DFT results

Co₄HfGe₆ (I4̄2m) was studied in HISS, where its density of states N(E) averaged over approximately E_F ± 0.4 eV equals 0.343 states/eV per atom.
Within r2SCAN, neutral V_{Ni} (site 3 of 3) in Ni₃Pt₃Fe₂ (Pmmm) (cell size N_atoms = 32) is found to have a density of states N(E) averaged over approximately E_F ± 0.4 eV of 0.600 states/eV per atom, a spin polarisation near the Fermi level of -54.97 %, a total spin magnetic moment of the cell of 40.93 μ_B and a largest local spin magnetic moment μ_spin of 3.445 μ_B.
Ba2RhNi2 (R-3m) was studied in r2SCAN, where its density of states N(E) averaged over approximately E_F ± 0.2 eV equals 0.715 states/eV per atom.
Within PBEsol, CsLiCd3O4 (Cm) (remark: without LO-TO splitting) is found to have a highest phonon wavenumber at q = 0 (without LO–TO splitting) of 497 1/cm.
Ta_{Sn} in Pt₂SnHfSe₈ (P1̄) (substituted fraction x = 1/4) was studied in mTASK, where its density of states N(E) averaged over approximately E_F ± 0.4 eV equals 0.140 states/eV per atom.
A (100)-oriented surface of MnSnAgTe₃ (P2₁/m) (thickness t = 15.1 Å) was studied in r2SCAN (remark: doubtful: it includes the strain energy of another functional's geometry), where its surface energy γ equals 0.17 J m-2.
Within r2SCAN, neutral Hf_{Cu} in ZnCuHf₄ (P4/mcc) (cell size N_atoms = 24) is found to have a largest displacement of a host atom of 0.092 Å.
RbKNa2Se2 (P4mm) was studied in PBEsol+D3(BJ), where its theoretical E_gap equals 1.89 eV.
Within r2SCAN+D3(BJ)+SOC, neutral V_{Al} (next to 4 Al, 2 Ir and 6 Pt) in Al₃Pt₂Ir (I4/mmm) (24-atom host supercell, chemical potentials taken from the elemental phases) (remark: doubtful: it includes the strain energy of another functional's geometry) is found to have a formation energy E_f of 1.88 eV.
InCe₂ (P6₃/mmc) was studied in r2SCAN, where its magnetic moment per atom equals 0.97 μB per atom.
Within r2SCAN, ordered Cd₀.₈Zn₀.₂S (R3m) is found to have a directionally averaged hole effective mass (harmonic mean) of 0.389 m_0.
Within r2SCAN, Sc₃As₂S (C2/m) is found to have an a-axis length of 6.604 Å, a lattice parameter b of 11.43 Å, a unit cell dimension c of 3.812 Å, a density ρ of 4.475 g/cm^3, a mean nearest-neighbor separation of 2.694 Å and an average nearest-neighbor distance around S (CN = 6) of 2.693 Å.